DFT results

Calculations on interstitial H at the coincidence interface of C54 TiSi2(001) with N-terminated TiN(111) (one solute atom per 1.38 nm², matched at 7:19 surface cells, rotated by 4.2°, TiN strained by -3.1% and -3.6%, with a the shortest axis and c the longest) with DFT-PBEsol (remark: not checked against measurements; an idealized interface, with no sites tried inside the TiN) yield a ground-state-site segregation energy from an interstitial site in bulk TiSi2 (negative if energetically favourable) of -0.37 eV.